At the r²SCAN level, ordered Mg<sub>0.25</sub>Cd<sub>0.25</sub>Zn<sub>0.5</sub>O (Pm) shows a formation energy from the elements of -1.81 eV per atom.
At the r2SCAN+rVV10 level, Bi4 In1 Se7 (P3m1) shows a formation energy from the elements of -0.47 eV per atom.
At the r²SCAN level, Co1 Li3 Mn2 O6 (C2) shows a formation energy from the elements of -2.02 eV per atom.
According to r2SCAN+rVV10, Cs2Pb2Se3 (C2/c) has a formation energy from the elements of -0.98 eV per atom.
At the r²SCAN level, La2 Mg1 O4 (Cmce) shows a formation energy from the elements of -3.44 eV per atom.
At the HSE level, Ba3 Cr2 S6 (R-3c) shows a formation energy from the elements of -1.73 eV per atom.
According to r2SCAN+U+rVV10, beta-CrPO<sub>4</sub> has a formation energy from the elements of -2.46 eV per atom.
At the HSE06+D3 level, As4 Cd1 Ge1 In2 (I-42m) shows a formation energy from the elements of -0.18 eV per atom.
At the r²SCAN level, Cs2 Ge3 O9 Ti1 (P6<sub>3</sub>/m) shows a formation energy from the elements of -2.22 eV per atom.
At the r2SCAN+rVV10 level, Cr1 O6 Tb1 Te1 (P-31c) shows a formation energy from the elements of -2.42 eV per atom.
At the r2SCAN+rVV10 level, Nb1 Se8 V3 (P-6m2) shows a formation energy from the elements of -0.88 eV per atom.
At the r2SCANh level, Bi1 In7 S48 Sc24 (R3) shows a formation energy from the elements of -1.82 eV per atom.
According to r²SCAN, Li1 O2 Sm1 (P2<sub>1</sub>/c) has a formation energy from the elements of -3.08 eV per atom.
At the r²SCAN level, Br1 Ce2 N1 (P6<sub>3</sub>/mmc) shows a formation energy from the elements of -1.65 eV per atom.
At the r²SCAN level, Ca9 O2 Pb3 (P-3m1) shows a formation energy from the elements of -1.40 eV per atom.
According to r²SCAN, Ag2 Ba1 Ge1 Te4 (I-42m) has a formation energy from the elements of -0.61 eV per atom.